Calculated properties

- Co2 Cr1 V1 in P4/mmm: DFT-r2SCAN bulk modulus B0 200 GPa
- Rh1 Y2 Zn1 in P4/mmm: DFT-r2SCAN formation energy per atom -0.63 eV/atom
- Co1 Fe3 in Immm: DFT-r2SCAN spontaneous magnetization 2.51 T, spin polarization at the Fermi level -24 % [experiment: Co1 Fe3 (phase not stated): saturation magnetisation 2.504 T (298 K)]
- In1 La2 Pt4 Sb3 in P-4m2: DFT-r2SCAN number of electrons in occupied 5d states per La atom 2.1, La 5d-band center vs. EF (occupied states) -2.58 eV, number of electrons in occupied 4f states per La atom 0.2, La 4f-band center vs. EF (occupied states) -1.87 eV, number of electrons in occupied 5d states per Pt atom 9.1, Pt 5d-band center vs. EF (occupied states) -3.64 eV